At the DFT (LDA) level, TiAl5 in C2/m shows a calculated band gap of 0.00 eV.
At the DFT-PBEsol level, Au2SbSe in Cm shows a density of states within about 0.4 eV of the Fermi level of 0.379 states/eV per atom and a highest zone-centre vibration of the computed cell of 154.6 cm⁻¹.
According to DFT (LDA), CaRbH2F in P4/mmm (uniaxial strain ∥ [100]: +1.6%) has a volume of 16.7 Å³/atom.
At the r2SCAN+SOC level, CaMgS2 in R-3m shows a calculated smallest direct gap of 4.185 eV.
According to GAM, PdIr2Si2 in P4/mbm has a density of states within about 0.2 eV of the Fermi level of 0.348 states/eV per atom.
At the WC level, GaBP2 in P-4m2 ((110) biaxial strain, ε = +1.2%) shows an energy relative to the unstrained cell of 2.971 meV/atom and a mean in-plane stress, positive in tension of 2.527 GPa.
According to PET-OMat-S (machine-learned potential), CuHfSc2 in P4/mmm (remark: without LO-TO splitting) has a highest zone-center phonon frequency of 197 cm-1.
At the DFT-PBEsol level, Li3AlGa2O6 in C2/m shows a bulk modulus of 137 GPa.
According to DFT-r2SCAN, AgLi2PSeS3 in Cm has a volume of 20.7 Å³/atom.
According to HSE06+D3(BJ), Zr2SiAsTe2 in P-4m2 ((001) biaxial strain, ε = +0.75%) has a density of states within about 0.2 eV of the Fermi level of 0.207 states/eV per atom, an energy relative to the unstrained cell of 1.349 meV/atom and a mean in-plane stress, positive in tension of 1.018 GPa.
According to MACE-MPA-0+D3(BJ) (machine-learned potential), CF5NS2 in P-1 (at 4 gigapascals) has a lowest optical phonon at the zone centre (negative if imaginary) of 64.55 cm⁻¹.
According to DFT-HSE06, CoLuH6 in R-3m ((0001) biaxial strain, ε = +1.5%) has a calculated band gap of 2.28 eV.
According to PBEsol+DMFT, BiInNi in P63mc has a largest lasting moment of a d shell in the paramagnet of 0.070 μB, a largest instantaneous moment of a d shell of 0.944 μB and a mass enhancement of the quasiparticles of 1.192.
According to DFT-r2SCAN, ZnCo2ZrHf in C2 has a volume of 15.4 Å³/atom.
At the DFT-r2SCAN level, Zn5STe4 in Imm2 shows a volume of 26.6 Å³/atom.
At the DFT-HSE06 level, BeMgGe2P4 in I-4 ((001) biaxial strain, ε = -2.4%) shows a calculated smallest direct gap of 2.050 eV, an energy relative to the unstrained cell of 9.622 meV/atom and a mean in-plane stress, positive in tension of -3.368 GPa.
At the HSE12 level, La2Cs2SSe3 in P3m1 (under biaxial strain of +1.5% in the (0001) plane, other dimensions fixed) shows a calculated band gap of 3.36 eV.
At the SevenNet-l3i5 (machine-learned potential) level, SnZn3Mg3O8 in C2/m shows a shear modulus (Hill average) of 59.50 GPa, a Young's modulus (Hill average) of 154.9 GPa, a Poisson's ratio (Hill average) of 0.301, a longitudinal speed of sound in a polycrystal of 6.346 km/s, a transverse speed of sound in a polycrystal of 3.383 km/s and an elastic Debye temperature of 506.2 K.
At the r2SCAN+rVV10 level, GeVTe3 in R-3 shows a volume of 28.4 Å³/atom.
According to PBEsol+DMFT, Mo2ZrHf in Fm-3m (at the lattice parameters of HfTaMo2) has a largest lasting moment of a d shell in the paramagnet of 0.249 μB, a largest instantaneous moment of a d shell of 1.785 μB and a mass enhancement of the quasiparticles of 1.117.
At the DFT (LDA) level, Cu3KSSe in P3m1 shows a volume of 22.0 Å³/atom.
According to DFT-PBEsol, GaAgNiLa in R3m (remark: without LO-TO splitting) has a highest zone-center phonon frequency of 203 cm-1.
At the PET-MAD-S 1.6 (machine-learned potential) level, Nb3W5 in P-4m2 shows a shear modulus (Hill average) of 97.82 GPa, a Young's modulus (Hill average) of 253.2 GPa, an elastic constant C11 of 381.7 GPa, an elastic constant C12 of 120.2 GPa, an elastic constant C13 of 116.0 GPa and an elastic constant C33 of 380.5 GPa.
According to MS-PBEl, AgSr2 in Pnnm has a volume of 45.4 Å³/atom.